Simulation summary

- C (Fd3̄m), substitutional Hg dopant, charge +1, spin 3/2, about Td symmetry, nucleus: C with 4 C at 1.49 to 1.56 Å, 1.49 Å from the atom with the most spin, mean of 12 alike: DD-PBE0 on HSE06 geometries A_iso(¹³C) -4.79 MHz, anisotropic ¹³C HFC A_aniso (A∥ = A_iso + 2A_aniso) 0.74 MHz, N↑ − N↓ in the atom's Voronoi cell 0.012 electrons
- 4H-SiC, vanadium dopant on a Si site complexed with a Sc dopant on a Si site, 4H polytype, charge -1, spin 1/2, on the quasi-cubic site of Si and the quasi-cubic site of Si, about C1 symmetry, nucleus: C with 2 Si at 1.82 to 1.83 Å, 1 V at 1.88 Å and 1 Sc at 2.12 Å, 1.88 Å from the atom with the most spin: DD-PBE0 on HSE06 geometries A_iso(¹³C) -22.5 MHz, anisotropic ¹³C HFC A_aniso (A∥ = A_iso + 2A_aniso) -3.97 MHz, N↑ − N↓ in the atom's Voronoi cell -0.030 electrons